hexagonal InCuSc(10-10) surface (space group P-62m, #189), 19.0 Å film / MACE-MPA-0 (machine-learned potential) / surface energy per unit area 1.24 J/m²
BeZnS2 (space group Pna21), (100) surface, 12.4 Å film / r2SCAN / surface energy per unit area 0.55 J/m²
cubic ZnCoMn2(110) surface (space group F-43m, #216), 8.0 Å film / PBEsol (remark: doubtful) / surface energy per unit area 2.48 J/m²
tetragonal Mn4UP2(100) surface (space group P42/mnm, #136), 10.4 Å film / HISS (remark: doubtful: it includes the strain energy of another functional's geometry) / surface energy per unit area 2.34 J/m²